Simulation summary

PET-MAD-S 1.6 (machine-learned potential) gives Au4PbSnP4 (Amm2) (at 1 GPa) a volume of 20.6 Å³/atom.